Relaxed structures from a DFT study of these cases:
- perovskite BaTiO3 with 4 Bi for Ba and 4 Sc for Ti in 8 formula units; one quasi-random cell, stress-free
- perovskite BiScO3; stress-free

They can include metastable forms, forms that only their symmetry keeps from distorting, and reference structures, such as a clean host or a free molecule. Many lattices were held, and may come from another functional. Learned potentials proposed many of the starting structures, and made any amorphous part.

A crystal, started in the perovskite structure (4 Ba, 4 Bi, 24 O, 4 Sc and 4 Ti atoms), loosely relaxed in PBEsol with the lattice free:
40
Lattice="8.0972 -0.0088 -0.0415 -0.0088 8.0303 0.0324 -0.0417 0.0325 8.1849" pbc="T T T"
O 2.045 6.257 0.042
O 6.02 6.402 0.041
O 6.137 1.951 0.131
O 2.017 2.12 0.133
Ti 2.201 2.004 1.927
Ti 6.058 1.988 1.934
O 4.021 6.482 1.95
O 5.65 4.033 1.952
Sc 2.044 6.119 2.098
Sc 6.059 6.092 2.059
O 1.776 0.209 2.153
O 4.028 1.924 2.165
O 8.01 2.395 2.17
O 6.266 0.191 2.287
O 2.077 4.004 2.287
O -0.017 5.759 2.273
Bi 0.369 3.94 3.697
Bi 4.484 3.97 3.796
Ba 0.036 0.106 4.149
Ba 4.049 0.055 4.124
O 5.979 2.418 4.09
O 5.741 5.784 4.123
O 1.928 2.155 4.231
O 2.07 6.121 4.272
O 6.025 0.086 5.9
Ti 1.969 2.005 6.09
Sc 6.086 2.059 6.146
Ti 1.92 6.015 6.11
Sc 6.091 6.1 6.126
O 2.067 0.151 6.161
O 0.065 6.12 6.23
O 0.077 2.115 6.266
O 3.93 2.23 6.316
O 2.069 4.148 6.371
O 5.857 4.1 6.528
O 3.938 6.096 6.484
Bi 4.004 3.966 7.678
Ba 0.012 0.098 8.173
Ba -0.003 4.091 8.184
Bi 3.981 7.562 8.152

A crystal, started in the perovskite structure (BaBiScTiO6), loosely relaxed in PBEsol with the lattice free:
{"group": "Cc", "cell": {"a": 11.432, "b": 11.375, "c": 8.195, "beta": 90.48}, "sites": [["Ba", "4a", 0.0074, 0.0029, 0.4931], ["Ba", "4a", 0.2545, 0.2446, 0.9933], ["Bi", "4a", 0.0361, 0.4636, 0.4845], ["Bi", "4a", 0.2502, 0.2332, 0.4274], ["O", "4a", 0.0114, 0.2531, 0.0142], ["O", "4a", 0.104, 0.3984, 0.7332], ["O", "4a", 0.1258, 0.3631, 0.2888], ["O", "4a", 0.1281, 0.1164, 0.7575], ["O", "4a", 0.129, 0.1327, 0.2658], ["O", "4a", 0.2293, 0.4823, 0.0001], ["O", "4a", 0.2478, 0.0012, 0.5104], ["O", "4a", 0.3574, 0.1262, 0.2655], ["O", "4a", 0.3638, 0.3617, 0.2752], ["O", "4a", 0.3791, 0.1233, 0.7538], ["O", "4a", 0.3863, 0.376, 0.7506], ["O", "4a", 0.4927, 0.2404, 0.9999], ["Sc", "4a", 0.0045, 0.2525, 0.7501], ["Sc", "4a", 0.2537, 0.4975, 0.7458], ["Ti", "4a", 0.2588, 0.0134, 0.7298], ["Ti", "4a", 0.4927, 0.2528, 0.7333]]}

A crystal, started in the perovskite structure (BaBiScTiO6), relaxed in PBEsol with the lattice free:
{"group": "Cc", "cell": {"a": 11.252, "b": 11.315, "c": 8.407, "beta": 90.69}, "sites": [["Ba", "4a", 0.2521, 0.2528, 0.9943], ["Ba", "4a", 0.4972, 0.4942, 0.4975], ["Bi", "4a", 0.0057, 0.493, 0.929], ["Bi", "4a", 0.2708, 0.2293, 0.437], ["O", "4a", 0.0065, 0.2382, 0.52], ["O", "4a", 0.1134, 0.1241, 0.7782], ["O", "4a", 0.1224, 0.3906, 0.2809], ["O", "4a", 0.1229, 0.3757, 0.7726], ["O", "4a", 0.145, 0.1439, 0.2441], ["O", "4a", 0.2491, 0.4953, 0.0206], ["O", "4a", 0.2512, 0.0311, 0.5038], ["O", "4a", 0.3623, 0.3624, 0.2589], ["O", "4a", 0.3765, 0.3891, 0.7639], ["O", "4a", 0.3819, 0.1187, 0.8028], ["O", "4a", 0.3857, 0.1246, 0.2631], ["O", "4a", 0.4804, 0.2401, 0.505], ["Sc", "4a", 0.2496, 0.0076, 0.741], ["Sc", "4a", 0.4982, 0.2485, 0.7445], ["Ti", "4a", 0.0104, 0.2466, 0.7315], ["Ti", "4a", 0.2526, 0.4978, 0.7314]]}

A crystal, started in the perovskite structure (BaBiScTiO6), relaxed in r2SCAN+rVV10 with the lattice free:
{"group": "Cc", "cell": {"a": 11.298, "b": 11.346, "c": 8.399, "beta": 90.67}, "sites": [["Ba", "4a", 0.2518, 0.2519, 0.9949], ["Ba", "4a", 0.4981, 0.4953, 0.4981], ["Bi", "4a", 0.0068, 0.4965, 0.9276], ["Bi", "4a", 0.2734, 0.2281, 0.4393], ["O", "4a", 0.0048, 0.2413, 0.5203], ["O", "4a", 0.1135, 0.125, 0.7747], ["O", "4a", 0.1216, 0.377, 0.7728], ["O", "4a", 0.122, 0.3905, 0.2795], ["O", "4a", 0.1444, 0.1432, 0.2469], ["O", "4a", 0.2487, 0.4957, 0.0207], ["O", "4a", 0.2517, 0.0292, 0.5035], ["O", "4a", 0.3617, 0.3625, 0.2593], ["O", "4a", 0.3754, 0.3885, 0.7636], ["O", "4a", 0.383, 0.1179, 0.7989], ["O", "4a", 0.3849, 0.1251, 0.2654], ["O", "4a", 0.4808, 0.2423, 0.5041], ["Sc", "4a", 0.2495, 0.0073, 0.7416], ["Sc", "4a", 0.4985, 0.2494, 0.7446], ["Ti", "4a", 0.0105, 0.2477, 0.7324], ["Ti", "4a", 0.2529, 0.4982, 0.7316]]}

A crystal, started in the perovskite structure (BaBiScTiO6), relaxed in LDA with the lattice free:
{"group": "Cc", "cell": {"a": 11.162, "b": 11.225, "c": 8.265, "beta": 90.55}, "sites": [["Ba", "4a", 0.2523, 0.2527, 0.9943], ["Ba", "4a", 0.4975, 0.495, 0.4988], ["Bi", "4a", 0.0048, 0.4928, 0.9324], ["Bi", "4a", 0.2683, 0.2309, 0.4383], ["O", "4a", 0.0063, 0.2382, 0.5182], ["O", "4a", 0.1137, 0.124, 0.7778], ["O", "4a", 0.1226, 0.3767, 0.7713], ["O", "4a", 0.1232, 0.3894, 0.2822], ["O", "4a", 0.145, 0.1442, 0.245], ["O", "4a", 0.2489, 0.4947, 0.018], ["O", "4a", 0.2516, 0.0309, 0.5028], ["O", "4a", 0.3625, 0.3628, 0.2594], ["O", "4a", 0.3767, 0.3886, 0.7624], ["O", "4a", 0.3827, 0.1179, 0.8017], ["O", "4a", 0.3853, 0.125, 0.2622], ["O", "4a", 0.4823, 0.2397, 0.5021], ["Sc", "4a", 0.2498, 0.007, 0.7419], ["Sc", "4a", 0.4982, 0.2486, 0.7448], ["Ti", "4a", 0.0099, 0.247, 0.7335], ["Ti", "4a", 0.2522, 0.4978, 0.7327]]}
